When beryllium-doped tetragonal HfO$_2$ (space group P42/nmc) with Be on 9.38% of its cation sites and compensating vacancies on 4.69% of its O sites (0 GPa, Hf$_{29}$Be$_3$O$_{61}$ quasirandom supercell, single configuration) is calculated with DFT-LDA (remark: not checked against measurements; the tetragonal cell is distorted, and is tetragonal only on average), the shortest edge of the pseudocubic cell is 5.000 Å, the middle edge of the pseudocubic cell is 5.012 Å and the longest edge of the pseudocubic cell is 5.110 Å.
When the gas-phase dissociative electron attachment e⁻ + Sn(allyl)Cl3 → Sn(allyl)Cl2⁻ + Cl is calculated with B2GP-PLYP-D3(BJ)//ωB97X-D3(BJ) (remark: not checked against measurements), the thermochemical threshold energy at 0 K is 0.34 eV.
When wurtzite AlN with 8.33% Ca and 8.33% Hf on the cation sublattice ((0001) layer biaxially strained by +3%, one quasi-random Al$_{40}$Ca$_4$Hf$_4$N$_{48}$ structure, one polar domain) is calculated with DFT-LDA (remark: not checked against measurements), the elastic constant C11 is 290 GPa, the elastic constant C12 is 116 GPa, the elastic constant C13 is 118 GPa, the elastic constant C33 is 198 GPa and the elastic constant C44 is 112 GPa.
When the gas-phase ion-pair formation e⁻ + BMe2(NEt2) → BMe2⁻ + NEt2⁺ (rearranged) + e⁻ is calculated with r2SCAN-D4//ωB97X-D3(BJ) (remark: not checked against measurements), the thermochemical threshold energy at 0 K is 10.26 eV.
We ran r2SCAN meta-GGA on Ta on W's site in amorphous W4N (mean over sites) (remark: not checked against measurements; a learned potential made the glass; only 2 sites gave a value; sites were chosen for an easy hop of the host's atom) and found that its binding energy to a neighbouring W vacancy (positive if they attract) is 0.20 eV.
We ran ωB97M-V//ωB97X-D3(BJ) on the gas-phase dissociation HfCl3(OtBu)⁺ → HfCl2(OtBu)⁺ + Cl (remark: not checked against measurements) and found that its dissociation energy at 0 K is 2.31 eV.
We ran B2GP-PLYP-D3(BJ)//ωB97X-D3(BJ) on the reaction RhHF$_2$(g) + e⁻ → RhF$_2$⁺(g) + H(g) + 2e⁻ (remark: not checked against measurements) and found that its thermochemical threshold energy at 0 K is 12.74 eV.
We ran r2SCAN with semicore states on an In atom (bonded to 5 O at 2.08 to 2.25 Å) in amorphous InGaZnO4 of low density (5.24 g/cm³) (defect-free, quenched sample 7) (remark: such values missed their lab check, which had only other elements; a learned potential made the glass) and found that its quadrupole coupling C_Q of ¹¹⁵In is 239 MHz.
When gaseous CH2OMe (name: methoxymethyl radical) is calculated with binary-encounter-Bethe (BEB) theory on Hartree-Fock orbitals with an ωB97M-V threshold (remark: not checked against measurements), the total electron-impact ionization cross section at 8 eV is 0.0381 Å², the total electron-impact ionization cross section at 10 eV is 0.242 Å², the total electron-impact ionization cross section at 12 eV is 0.428 Å², the total electron-impact ionization cross section at 15 eV is 0.830 Å², the total electron-impact ionization cross section at 20 eV is 2.03 Å² and the total electron-impact ionization cross section at 30 eV is 4.21 Å².
We ran ωB97M-V//PBE0-D3(BJ) on the gas-phase reaction BH2(vinyl) → BH + C2H4 (remark: not checked against measurements) and found that its reaction enthalpy at 298 K is 375.7 kJ/mol, its Gibbs energy of reaction at 298 K and 1 bar is 338 kJ/mol, its Gibbs energy of reaction at 500 K and 1 bar is 313 kJ/mol and its Gibbs energy of reaction at 700 K and 1 bar is 287 kJ/mol.
When lanthanum- and titanium-doped Pca2_1 ZrO$_2$ with the two dopants on 12.5% and 6.25% of the cation sites respectively and 3.12% of the O sites vacant for charge compensation (fully relaxed, one Zr$_{26}$La$_4$Ti$_2$O$_{62}$ special quasirandom structure (SQS), single-domain, x_1 along the long axis and x_3 along P, with P referenced to fluorite) is calculated with r2SCAN meta-GGA (remark: not checked against measurements; the polar phase is strongly distorted; functionals disagree widely), the piezoelectric constant d33 is 2.9 pm/V and the piezoelectric constant d33,f of a clamped film (along c) is 2.12 pm/V.
We ran r2SCAN ΔSCF on HSE06 geometries on an added C atom (bonded to 4 Si at 1.80 to 1.93 Å; 5.9 Å into the 4H-SiC from the interface at the C face (000-1) of 4H-SiC) at interstitial C (charge -2; 5.9 Å into the 4H-SiC from the interface at the C face (000-1) of 4H-SiC) in a stack of SiO2 on the polar faces of 4H-SiC (remark: atoms' shifts narrowly missed their lab check; one small model of the interface; includes a wider rearrangement of the stack; atoms move off their sites) and found that its core-level C 1s binding-energy shift (relative to the mean line inside the 4H-SiC without the defect) is -1.50 eV.
When the removal of one surface atom as Ir(g) on initially bare Ir(111), after adsorbing 3.9 S per nm² (0.76 nm² cell) is calculated with r2SCAN+rVV10 (remark: not checked against measurements; an upper bound), the removal energy (at the easiest site found, with any ligands taken from the surface) is 9.46 eV.
When atomic H adsorbate/Cu(111) system is calculated with optB88-vdW//rev-vdW-DF2 (remark: the same calculation in rev-vdW-DF2 missed its lab check), the formation energy (against H2(g)) is -0.16 eV.
When an O atom (bonded to 1 In, 1 Ga and 1 Zn; 3.45 Å from the defect) at interstitial H (charge +1; as a hydroxyl; nearest metals Zn at 2.4 Å, In at 2.5 Å, In at 2.7 Å, Ga at 3.0 Å and In at 3.0 Å) in a-InGaZnO (In:Ga:Zn = 3:1:2) is calculated with LAK on r2SCAN geometries (remark: such values missed their lab check; a learned potential made the glass), the quadrupole coupling C_Q of ¹⁷O is 4.72 MHz.
When the reaction SiI* + H* → HI* + Si* on Si-terminated NiSi2(111) is calculated with harmonic transition-state theory on optB88-vdW//rev-vdW-DF2 (remark: the same calculation in rev-vdW-DF2 missed its lab check on barriers), the log10 of the forward rate constant in s⁻¹ (200 °C, per site at unit coverages) is 3.2, the log10 of the forward rate constant in s⁻¹ (300 °C, per site at unit coverages) is 4.8, the log10 of the forward rate constant in s⁻¹ (400 °C, per site at unit coverages) is 6.0 and the log10 of the backward rate constant in s⁻¹ (300 °C, per site at unit coverages) is 12.5.